{"compound": "hcp nickel", "system": "hcp (A3) input geometry", "method": "LDA", "remark": "doubtful: it includes the strain energy of another functional's geometry", "total energy with respect to the face-centered cubic phase [meV per atom]": 25.74}
{"compound": "hcp Ag", "space_group": "P63/mmc", "method": "revPBE", "remark": "doubtful: it includes the strain energy of another functional's geometry", "total energy with respect to the face-centered cubic phase [meV per atom]": 0.33}
{"compound": "Pt", "space_group": "Im-3m", "method": "PBE+SOC", "remark": "doubtful: it includes the strain energy of another functional's geometry", "total energy with respect to the face-centered cubic phase [meV per atom]": 108.2}
{"compound": "bcc aluminium", "method": "r²SCAN+D3(BJ)", "remark": "doubtful", "total energy with respect to the face-centered cubic phase [meV per atom]": 126.6}